DFT results

r2SCAN meta-GGA predicts that a defect of charge +2 consisting of holes self-trapped as a peroxide in non-crystalline In$_{2}$O$_{3}$ (charge +2, as a peroxide ion, with O bonded to In at 2.18 Å, In at 2.31 Å, In at 2.44 Å, and O bonded to In at 2.25 Å, In at 2.26 Å, In at 2.51 Å) (remark: a learned potential made the glass) has a O-O bond length of 1.513 Å, a highest harmonic wavenumber of the defect's atoms, with the host held of 815 cm-1 and a mean Bader charge of that O of -0.74 e. r2SCAN meta-GGA predicts that an interstitial O$_{2}$ molecule in amorphous In-Ga-Zn oxide (In:Ga:Zn = 10:1:1) (charge -2, as a peroxide ion, with O bonded to In at 2.22 Å, In at 2.35 Å, and O bonded to Zn at 1.99 Å, In at 2.31 Å) (remark: a learned potential made the glass; in a larger cell the conduction band may take its electrons) has a O-O bond length of 1.481 Å, a highest harmonic wavenumber of the defect's atoms, with the host held of 858 cm-1 and a mean Bader charge of that O of -0.70 e. r2SCAN meta-GGA predicts that interstitial O in amorphous In-Ga oxide (In:Ga = 3:1) (charge 0, as a peroxide ion, with O bonded to In at 2.18 Å, In at 2.20 Å, In at 2.37 Å, and O bonded to Ga at 2.14 Å, In at 2.19 Å) (remark: a learned potential made the glass) has a O-O bond length of 1.452 Å, a highest harmonic wavenumber of the defect's atoms, with the host held of 933 cm-1 and a mean Bader charge of that O of -0.70 e. r2SCAN meta-GGA gives interstitial O in amorphous In-Ga-O with an In/Ga atomic ratio of 1/5 (charge 0, as a peroxide ion, with O bonded to Ga at 1.97 Å, Ga at 2.01 Å, and O bonded to Ga at 1.95 Å, In at 2.23 Å) (remark: a learned potential made the glass) a O-O bond length of 1.476 Å, a highest harmonic wavenumber of the defect's atoms, with the host held of 898 cm-1 and a mean Bader charge of that O of -0.72 e.